Simulation summary

BrNpO in P4/nmm / r2SCAN+rVV10 / splitting between the top valence band and the next same-spin band 0.00 eV